1. amorphous Si2N2O, one Ar atom, at one cell's bottleneck, in a ring of 5 Si, 4 N and 1 O atoms, centred 1.82 Å from the nearest atom of the undisturbed glass, closest contact Ar to O 2.37 Å: r2SCAN+rVV10 (remark: not checked against measurements; a learned potential made the glass) permeation energy barrier ΔE_perm (top of the easiest pathway through the glass, with the free gas as zero) 5.56 eV, energy barrier for diffusion along the easiest path through the glass (highest point minus lowest-energy site) 5.46 eV, ΔZPE (permeation barrier) 0.04 eV
2. porous OSG (SiCOH) network of composition Si27C18O45H54 with three Si atoms for every two methyl groups, one NH3 molecule, diffusion bottleneck in a single cell, its center 1.75 Å from the closest atom of the guest-free glass, closest contact d(H···H) = 2.25 Å: r2SCAN on r2SCAN+rVV10 geometries (remark: not checked against measurements; the glass is a bond-switching model; one of the path's saddles is unconfirmed, so the barrier may be too low) permeation energy barrier ΔE_perm (top of the easiest pathway through the glass, with the free gas as zero) -0.02 eV, energy barrier for diffusion along the easiest path through the glass (highest point minus lowest-energy site) 0.18 eV
3. hydrogenated amorphous silicon carbonitride (a-SiCN:H, 39 at.% H, Si36N22C28H54 cell), one NO molecule, diffusion bottleneck in a single cell, its center 2.06 Å from the closest atom of the guest-free glass, closest contact d(N–H) = 2.21 Å: r2SCAN+rVV10 (remark: not checked against measurements; the glass is a bond-switching model; the search can miss sites where the gas takes an electron or reacts; the barrier is only a lower bound for its path; the top is approximate, as no saddle converged) permeation energy barrier ΔE_perm (top of the easiest pathway through the glass, with the free gas as zero) -0.06 eV, energy barrier for diffusion along the easiest path through the glass (highest point minus lowest-energy site) 0.24 eV, ΔZPE (permeation barrier) 0.03 eV
4. hydrogenated amorphous carbon with 36 atomic percent hydrogen (simulated as C96H54), one Ar atom, diffusion bottleneck in a single cell, its center 1.46 Å from the closest atom of the guest-free glass, closest contact d(Ar–H) = 1.93 Å: r2SCAN+rVV10 (remark: not checked against measurements; the glass is a bond-switching model) permeation energy barrier ΔE_perm (top of the easiest pathway through the glass, with the free gas as zero) 3.02 eV, energy barrier for diffusion along the easiest path through the glass (highest point minus lowest-energy site) 3.30 eV, ΔZPE (permeation barrier) 0.04 eV
5. a-SiO2, one Ne atom: PBE0-D3(BJ) on r2SCAN+rVV10 geometries (remark: not checked against measurements; a learned potential made the glass) median activation energy of permeability for 5 model cells (peak of the lowest-barrier path across the glass, gas-phase reference) 0.39 eV, diffusion energy barrier ΔE_diff (top of the easiest pathway through the glass, with the lowest-energy site as zero), median value for 5 cells 0.47 eV
6. a-Si4O5N2, one Cl2 molecule, in the ring of 8 Si, 4 N and 4 O forming one cell's limiting constriction, whose centre lies 1.91 Å from the nearest atom of the undistorted network, shortest contact 2.50 Å for Cl···O: r2SCAN on r2SCAN+rVV10 geometries (remark: not checked against measurements; a learned potential made the glass; for the intact gas, which may also react with the glass) permeation energy barrier ΔE_perm (top of the easiest pathway through the glass, with the free gas as zero) 4.86 eV, energy barrier for diffusion along the easiest path through the glass (highest point minus lowest-energy site) 4.51 eV
7. amorphous SiOCN with 11 at.% H (Si40O40N18C10H14 model), one H2O molecule, one cell's bottleneck, ring composition 8 Si, 1 C, 2 N, 5 O, center 2.09 Å from the nearest unperturbed host atom, shortest guest–host distance 1.72 Å (H–O): r2SCAN+rVV10 (remark: not checked against measurements; the glass is a bond-switching model; for the intact gas, which may also react with the glass) permeation energy barrier ΔE_perm (top of the easiest pathway through the glass, with the free gas as zero) -0.17 eV, energy barrier for diffusion along the easiest path through the glass (highest point minus lowest-energy site) 0.53 eV, ΔZPE (permeation barrier) 0.10 eV
8. hydrogenated amorphous SiC with 42 atomic percent hydrogen (simulated as Si40C44H60), one HF molecule, at the critical doorway of a single cell, a ring made of 9 Si and 9 C, centred 1.58 Å from the nearest atom in the unperturbed glass structure, closest approach (H–H) of 1.51 Å: r2SCAN+rVV10 (remark: not checked against measurements; the glass is a bond-switching model) permeation energy barrier ΔE_perm (top of the easiest pathway through the glass, with the free gas as zero) 0.69 eV, energy barrier for diffusion along the easiest path through the glass (highest point minus lowest-energy site) 1.12 eV, ΔZPE (permeation barrier) 0.07 eV
9. organosilicate glass (SiCOH) with one methyl group to three Si (modelled as Si30C10O55H30), one H2O molecule, at one cell's bottleneck, centred 1.86 Å from the nearest atom of the undisturbed glass, closest contact H to O 1.91 Å: PBE0-D3(BJ) on r2SCAN+rVV10 geometries (remark: not checked against measurements; the glass is a bond-switching model) permeation energy barrier ΔE_perm (top of the easiest pathway through the glass, with the free gas as zero) -0.14 eV, energy barrier for diffusion along the easiest path through the glass (highest point minus lowest-energy site) 0.36 eV
10. borophosphosilicate glass with three B and two P to 14 Si (modelled as Si28B6P4O75), one triplet O2 molecule, at one cell's bottleneck, in a ring of 5 Si, 1 B, 1 P and 7 O atoms, centred 2.21 Å from the nearest atom of the undisturbed glass, closest contact O to B 2.46 Å: r2SCAN on r2SCAN+rVV10 geometries (remark: not checked against measurements; the glass is a bond-switching model; the search can miss sites where the gas takes an electron or reacts) permeation energy barrier ΔE_perm (top of the easiest pathway through the glass, with the free gas as zero) 0.61 eV, energy barrier for diffusion along the easiest path through the glass (highest point minus lowest-energy site) 0.69 eV
11. a-ZrO2, one He atom, passing through a ring of 4 Zr and 4 O at one periodic cell's bottleneck, centred 0.52 Å from the nearest atom of the undisturbed structure, closest contact 2.23 Å between He of the gas and O of the glass: PBE0-D3(BJ) on r2SCAN+rVV10 geometries (remark: not checked against measurements; a learned potential made the glass; bonds of the glass change) permeation energy barrier ΔE_perm (top of the easiest pathway through the glass, with the free gas as zero) 2.18 eV, energy barrier for diffusion along the easiest path through the glass (highest point minus lowest-energy site) 1.98 eV
12. hydrogenated amorphous silicon nitride (SiN:H) with 20% H (modelled as Si44N62H26), one CH4 molecule, at one cell's bottleneck, in a ring of 6 Si and 6 N atoms, centred 0.89 Å from the nearest atom of the undisturbed glass, closest contact H to N 1.86 Å: r2SCAN on r2SCAN+rVV10 geometries (remark: not checked against measurements; the glass is a bond-switching model) permeation energy barrier ΔE_perm (top of the easiest pathway through the glass, with the free gas as zero) 4.85 eV, energy barrier for diffusion along the easiest path through the glass (highest point minus lowest-energy site) 5.02 eV